{"formula": "amorphous InGaZnO4 (cooled at 3 K/ps)", "case": "Zn atom (neighbours O at 2.00, 2.01, 2.07, 2.11 and 2.12 Å; nearest metal Zn at 3.08 Å), defect-free, quenched sample 1", "xc": "HSE06 ΔSCF on r2SCAN geometries", "remark": "not checked against measurements; a learned potential made the glass", "ΔE_B(Zn 2p) with respect to the pristine-film Zn average [eV]": -0.14}
{"formula": "wurtzite zinc oxide", "case": "S_{O} center, charge 0, atom: Zn with 3 O at 1.96 to 1.97 Å and 1 S at 2.24 Å, 2.2 Å from the defect", "xc": "r2SCAN ΔSCF", "remark": "such values missed their lab check, which had only other elements", "change in zinc 2p binding energy from its perfect-crystal value [eV]": 0.13, "initial-state contribution to the Zn 2p core-level shift relative to the perfect crystal [eV]": 0.47, "screening contribution to the Zn 2p binding-energy shift with respect to the pristine crystal [eV]": -0.34}